First-principles data

* orthorhombic GeBi2S2Te2 (Imm2): PBE theoretical density 5.655 g/cc, nearest-neighbor distance averaged over all atoms 2.709 Å, unit-cell parameter a 5.674 Å, b-axis lattice constant 6.056 Å, lattice parameter c 13.84 Å, first-shell ⟨d⟩ at the Bi site 2.994 Å